DFT results

formula, system, method, remark, result
deprotonation of [Ni(SO4)(H2O)5] to [Ni(SO4)(OH)(H2O)4]⁻ and H⁺ in aqueous solution, "ligand, in any protonation state: sulfate", ωB97M-V/SMD//B3LYP-D4 with 12 explicit outer waters, this method missed its lab check; the method's mean absolute error on like measurements is 1.6 log units, pKa at 25 °C 10.7; standard Gibbs energy of reaction at 25 °C 60.8 kJ/mol
ionization equilibrium [SiF2(OH)2] + H2O ⇌ H⁺ + [SiF2(OH)3]⁻ in water, -, ωB97M-V/C-PCM//B3LYP-D4 with no outer waters and a literature proton hydration energy, the same calculation in ωB97M-V/SMD missed its lab check, pKa at 25 °C 3.1
the aqueous equilibrium [Ru(C2H5O7P2)(H2O)4] ⇌ [Ru(C2H5O7P2)(OH)(H2O)3]⁻ + H⁺, "ligand, in any protonation state: 1-hydroxyethane-1,1-diphosphonate", r2SCAN-D4/SMD//B3LYP-D4 with no outer waters and a literature proton hydration energy, the same calculation in ωB97M-V/SMD missed its lab check; the method's mean absolute error on like measurements is 4.0 log units, pKa at 25 °C 2.3
the aqueous equilibrium [In(C2H3N3)(H2O)5]³⁺ ⇌ [In(C2H3N3)(OH)(H2O)4]²⁺ + H⁺, "ligand, in any protonation state: 1,2,4-triazole", r2SCAN-D4/SMD//B3LYP-D4 with 12 explicit outer waters, the same calculation in ωB97M-V/SMD missed its lab check; the method's mean absolute error on like measurements is 2.6 log units; a structure keeps a stray imaginary mode, pKa at 25 °C 3.1
solution-phase equilibrium [GaF2(H2O)4]⁺ ⇄ [GaF2(OH)(H2O)3] + H⁺ (solvent: water), -, ωB97M-V/C-PCM//B3LYP-D4 with no outer waters and a literature proton hydration energy, the same calculation in ωB97M-V/SMD missed its lab check, pKa at 25 °C 1.7
the aqueous equilibrium [Si(C4H4O6)(OH)3]⁻ ⇌ [Si(C4H3O6)(OH)3]²⁻ + H⁺, "ligand, in any protonation state: L-tartrate", DLPNO-CCSD(T)/CBS//B3LYP-D4 plus ωB97M-V/SMD solvation with no outer waters and a literature proton hydration energy, the same calculation in ωB97M-V/SMD missed its lab check; the method's mean absolute error on like measurements is 4.4 log units, pKa at 25 °C 5.2
ionization equilibrium [Co(C2H5O7P2)(H2O)4]⁻ ⇌ H⁺ + [Co(C2H4O7P2)(H2O)4]²⁻ in water, "ligand, in any protonation state: 1-hydroxyethane-1,1-diphosphonate", PBE0-D3(BJ)/SMD//B3LYP-D4 with 12 explicit outer waters, the same calculation in ωB97M-V/SMD missed its lab check; the method's mean absolute error on like measurements is 2.2 log units, pKa at 25 °C 6.0
aqueous reaction of [Ge(C2H3O2)(OH)4]⁻ with H2O to give [Ge(C2H3O2)(OH)5]²⁻ and H⁺, "ligand, in any protonation state: acetate", LC-ωPBE-D3(BJ)/SMD//B3LYP-D4 with no outer waters and a literature proton hydration energy, the same calculation in ωB97M-V/SMD missed its lab check; the method's mean absolute error on like measurements is 4.1 log units, pKa at 25 °C 21.1
[Fe(C3H4N2)(H2O)5]²⁺(aq) ⇌ [Fe(C3H4N2)(OH)(H2O)4]⁺(aq) + H⁺(aq), "ligand, in any protonation state: pyrazole", LC-ωPBE-D3(BJ)/SMD//B3LYP-D4 with no outer waters and a literature proton hydration energy, the same calculation in ωB97M-V/SMD missed its lab check; the method's mean absolute error on like measurements is 4.1 log units, pKa at 25 °C 9.2
deprotonation of [Te(OH)6] to [TeO(OH)5]⁻ and H⁺ in aqueous solution, -, ωB97M-V/C-PCM//B3LYP-D4 with no outer waters and a literature proton hydration energy, the same calculation in ωB97M-V/SMD missed its lab check, pKa at 25 °C 8.6
solution-phase equilibrium [Y(OH)2(H2O)5]⁺ ⇄ [Y(OH)3(H2O)4] + H⁺ (solvent: water), -, ωB97M-V/SMD//B3LYP-D4 with no outer waters and a literature proton hydration energy, this method missed its lab check; the method's mean absolute error on like measurements is 4.1 log units, pKa at 25 °C 11.9; standard Gibbs energy of reaction at 25 °C 67.9 kJ/mol
aqueous equilibrium [CeF5]²⁻ + H2O ⇌ [CeF5(OH)]³⁻ + H⁺, -, PBE0-D3(BJ)/SMD//B3LYP-D4 with no outer waters and a literature proton hydration energy, the same calculation in ωB97M-V/SMD missed its lab check; the method's mean absolute error on like measurements is 4.1 log units, pKa at 25 °C 22.3
the aqueous equilibrium [WO2(C3H2O4)(OH)(H2O)]⁻ ⇌ [WO2(C3H2O4)(OH)2]²⁻ + H⁺, "ligand, in any protonation state: malonate", PBE0-D3(BJ)/SMD//B3LYP-D4 with 12 explicit outer waters, the same calculation in ωB97M-V/SMD missed its lab check; the method's mean absolute error on like measurements is 2.2 log units, pKa at 25 °C 2.6
deprotonation of [W(OH)4(H2O)2] to [W(OH)5(H2O)]⁻ and H⁺ in aqueous solution, -, PBE0-D3(BJ)/SMD//B3LYP-D4 with no outer waters and a literature proton hydration energy, the same calculation in ωB97M-V/SMD missed its lab check; the method's mean absolute error on like measurements is 4.1 log units, pKa at 25 °C 11.1
H⁺ release from [Ba(H2O)9]²⁺ yielding [Ba(OH)(H2O)7]⁺ + H2O in water, -, ωB97M-V/SMD//B3LYP-D4 with no outer waters and a literature proton hydration energy, this method missed its lab check; the method's mean absolute error on like measurements is 4.1 log units, pKa at 25 °C 14.5; standard Gibbs energy of reaction at 25 °C 82.7 kJ/mol
[Sc(OH)(H2O)5]²⁺(aq) ⇌ [Sc(OH)2(H2O)4]⁺(aq) + H⁺(aq), -, ωB97M-V/C-PCM//B3LYP-D4 with no outer waters and a literature proton hydration energy, the same calculation in ωB97M-V/SMD missed its lab check; a structure keeps a stray imaginary mode, pKa at 25 °C -0.1
the aqueous equilibrium [Co(C6H4O2)(H2O)4] ⇌ [Co(C6H4O2)(OH)(H2O)]⁻ + 2 H2O + H⁺, "ligand, in any protonation state: catecholate", ωB97M-V/SMD//B3LYP-D4 with 12 explicit outer waters, this method missed its lab check; the method's mean absolute error on like measurements is 1.6 log units, pKa at 25 °C 16.1; standard Gibbs energy of reaction at 25 °C 92.1 kJ/mol
dissociation of aqueous C6H16NO3⁺ into H⁺ and C6H15NO3, "ligand, in any protonation state: triethanolamine", ωB97M-V/SMD//B3LYP-D4 with 12 explicit outer waters plus a DLPNO-CCSD(T) correction found without them, the method's mean absolute error on like measurements is 1.0 log units, pKa at 25 °C 11.4
ionization equilibrium [WO2(C6H4O2)(OH)(H2O)]⁻ ⇌ H⁺ + [WO3(C6H4O2)(H2O)]²⁻ in water, "ligand, in any protonation state: catecholate", r2SCAN-D4/SMD//B3LYP-D4 with no outer waters and a literature proton hydration energy, the same calculation in ωB97M-V/SMD missed its lab check; the method's mean absolute error on like measurements is 4.0 log units, pKa at 25 °C 11.1
the aqueous equilibrium [In(C6H5N3)(H2O)5]³⁺ + H2O ⇌ [In(C6H4N3)(H2O)6]²⁺ + H⁺, "ligand, in any protonation state: benzotriazole", PBE0-D3(BJ)/SMD//B3LYP-D4 with no outer waters and a literature proton hydration energy, the same calculation in ωB97M-V/SMD missed its lab check; the method's mean absolute error on like measurements is 4.1 log units, pKa at 25 °C 5.4
deprotonation of [TiO(HPO4)(H2O)4] to [Ti(HPO4)(OH)3(H2O)2]⁻ and H⁺ in aqueous solution, "ligand, in any protonation state: phosphate", DLPNO-CCSD(T)/CBS//B3LYP-D4 plus ωB97M-V/SMD solvation with no outer waters and a literature proton hydration energy, the same calculation in ωB97M-V/SMD missed its lab check; the method's mean absolute error on like measurements is 4.4 log units, pKa at 25 °C 8.0
the aqueous equilibrium [In(NH3)(H2O)5]³⁺ ⇌ [In(NH3)(OH)(H2O)4]²⁺ + H⁺, -, ωB97M-V/SMD//B3LYP-D4 with no outer waters and a literature proton hydration energy, this method missed its lab check; the method's mean absolute error on like measurements is 4.1 log units, pKa at 25 °C -0.9; standard Gibbs energy of reaction at 25 °C -5.1 kJ/mol
the aqueous equilibrium [Cu(C2H3O2)(H2O)5]⁺ ⇌ [Cu(C2H3O2)(OH)(H2O)3] + H2O + H⁺, "ligand, in any protonation state: acetate", PBE0-D3(BJ)/SMD//B3LYP-D4 with no outer waters and a literature proton hydration energy, the same calculation in ωB97M-V/SMD missed its lab check; the method's mean absolute error on like measurements is 4.1 log units, pKa at 25 °C 7.7
solution-phase equilibrium [MgF(H2O)5]⁺ ⇄ [MgF(OH)(H2O)4] + H⁺ (solvent: water), -, r2SCAN-D4/SMD//B3LYP-D4 with 12 explicit outer waters, the same calculation in ωB97M-V/SMD missed its lab check; the method's mean absolute error on like measurements is 2.6 log units, pKa at 25 °C 7.2